I41/a BaMoO4(001) on P-4m2 Si3Ge(110) [diamond structure (100)] was studied in r²SCAN+rVV10, where its shortest nearest-neighbor distance across the interface equals 1.67 angstrom and its interface dipole barrier equals -1.50 eV.

Within r²SCAN+rVV10, the Ta(110)/cubic ZnS(110) interface is found to have a shortest nearest-neighbor distance across the interface of 2.47 angstrom and an interface dipole barrier of 0.88 eV.

Pm-3m NdHg(100) on I-42d CdSiAs2(101) was studied in r²SCAN+rVV10, where its shortest nearest-neighbor distance across the interface equals 2.64 angstrom and its interface dipole barrier equals -0.85 eV.

Within r²SCAN+rVV10, the TiO(201̄)/orthorhombic perovskite BaTiO₃(100) interface is found to have a shortest nearest-neighbor distance across the interface of 1.97 angstrom and an interface dipole barrier of -1.39 eV.